DFT results

Task: estimate the PBEsol+D3(BJ) result for CdB2I8 (P-3m1) (on the lattice of ZnB2I8) (remark: doubtful).
Answer: m_e* 1.01 m_e

Q: What does PBEsol give for Al3Ga3In2N8 (Pm, No. 6) ((001) biaxial strain, ε = -3%)?
A: The m_e* is 0.20 m_e.

Task: estimate the WC result for AlGaO3 (R3m, No. 160) ((11-20) biaxial strain, ε = +0.8%).
Answer: m_e* 0.28 m_e

Q: What does GFN1-xTB (tight binding) give for ordered WS1.25Se0.75 (Pm, No. 6) ((001) biaxial strain, ε = +3%) (remark: doubtful: it relaxed to a cell whose proportions differ from the given one's by over 8%)?
A: The m_e* is 0.58 m_e.